First-principles data

| formula | method | remark | binding energy of the free neutral atom to the sheet (positive if bound) [eV] |
|---|---|---|---|
| an adatom of Ti on free-standing monolayer WSe2 (2H) under 2% biaxial compression | rev-vdW-DF2 | the same atoms are lower as another defect; not checked against measurements | 1.77 |